When the (001) surface of ZrGeO4 (space group I41/a) is calculated with r2SCAN+rVV10, the semilocal ionization energy is 7.97 eV and the depth of the conduction band minimum below the vacuum level in semilocal DFT is 3.36 eV.

When a (010)-oriented TlGaSi₃As₄ surface (space group C2/m) is calculated with r2SCAN+rVV10, the semilocal ionization energy is 4.61 eV and the depth of the conduction band minimum below the vacuum level in semilocal DFT is 4.06 eV.

We ran r2SCAN+rVV10 on the (10-11) surface of WTeO6 (space group R-3) (atoms: as cut) and found that its semilocal ionization energy is 6.06 eV and its depth of the conduction band minimum below the vacuum level in semilocal DFT is 3.57 eV.

When a (0001)-oriented B₂TeSe surface (space group P-3m1) is calculated with r2SCAN+rVV10, the semilocal ionization energy is 5.08 eV and the depth of the conduction band minimum below the vacuum level in semilocal DFT is 3.53 eV.

We ran r2SCAN+rVV10 on the (100) face of barium lead oxide BaPbO₂ (space group Pbcm) and found that its semilocal ionization energy is 5.06 eV and its depth of the conduction band minimum below the vacuum level in semilocal DFT is 2.59 eV.

We ran r2SCAN+rVV10 on a (11-20)-oriented r-boron nitride surface and found that its semilocal ionization energy is 8.02 eV and its depth of the conduction band minimum below the vacuum level in semilocal DFT is 3.36 eV. When BN (cubic, F-43m) is measured, the electron affinity is -0.3 eV.

When the (010) face of lead tin iodide PbSnI₄ (space group C2/m) (atoms: as cut) is calculated with r2SCAN+rVV10, the semilocal ionization energy is 5.71 eV and the depth of the conduction band minimum below the vacuum level in semilocal DFT is 3.49 eV.

When the (100) face of thallium protactinium sulfide Tl₃PaS₄ (space group I-43m) is calculated with r2SCAN+rVV10, the semilocal ionization energy is 5.91 eV and the depth of the conduction band minimum below the vacuum level in semilocal DFT is 4.95 eV.